Formula  Space group  System  Method  Remark  Calculated Eg (direct) [eV]
CoAsO4  Imma  (110) face, 8.0 Å thin film  HSE06  -  3.682
GeSiO4  P21/c  (001) face, 4.7 Å thin film  HSE06@PBE  -  6.256
In3NAsSb  Cm  (010) face, 8.2 Å thin film  HSE06  -  1.189
Ga4AlN3P2  C2  (100) face, 7.7 Å thin film  HSE06  doubtful: the cells may differ in a second way, such as a distortion that only some of them made, so their differences needn't come from the stated change  1.623